## a Ge dangling bond (backed by three Ge) with added OH near the interface of SiO2 on Ge(001), 1.0 Å into the Ge from interface 2
DFT (r2SCAN) results
remark: one site in one model; its depth differs with its charge; this method missed its lab check
length of the O-H bond, charge 0: 0.972 angstrom
harmonic O-H stretch frequency at charge 0: 3571 cm-1
anharmonic ν(O-H), q = 0: 3321 cm-1
harmonic O–deuterium stretch wavenumber, q = 0: 2600 cm-1
ν_anh(O-D), charge 0: 2468 cm-1